{"formula": "a-InGaZnO4", "case": "In atom (bonded to 6 O; 2.52 Å from the defect) at an O vacancy holding two H (charge +2; as one H on metal and a hydroxyl; the missing O was bonded to 3 In and 1 Zn; nearest metals Zn at 1.7 Å, In at 2.2 Å, In at 2.3 Å, In at 2.5 Å and Zn at 3.0 Å)", "xc": "HSE06 on r2SCAN geometries", "remark": "such values missed their lab check, which had only other elements; a learned potential made the glass", "¹¹⁵In quadrupolar coupling constant C_Q [MHz]": -229}
{"formula": "GaAs (gallium arsenide)", "case": "Ga_{As} center, charge +1, spin 3/2, about Td symmetry, nucleus: Ga with 4 Ga at 2.56 to 2.59 Å, part of the defect and with the most spin", "xc": "HSE", "remark": "the ground state is unsure; the isotropic part lacks core polarization", "⁶⁹Ga isotropic hyperfine coupling [MHz]": -119, "b(⁶⁹Ga) (axial hf term, A∥ = a + 2b) [MHz]": 0.00}
{"formula": "gas-phase dissociation Nb(NtBu)F3 → Nb(NtBu)F2 + F", "xc": "B2GP-PLYP-D3(BJ)//ωB97X-D3(BJ)", "remark": "not checked against measurements", "bond dissociation energy at 0 K [eV]": 6.21}
{"formula": "free pair of neutral carbon and calcium atoms", "case": "lowest electronic state found, positive if the Ca end is positive", "xc": "scalar-relativistic r2SCAN", "μ at 1.4 Å separation [D]": 6.68, "μ at 1.5 Å separation [D]": 7.10, "μ at 1.6 Å separation [D]": 7.57, "μ at 1.8 Å separation [D]": 7.07, "μ at 2 Å separation [D]": 2.22}